Simulation summary

formula	space group	system	method	specific surface energy [J/m2]
Zr6ON2	Pnnm	(101) surface	DFT-r2SCAN	2.2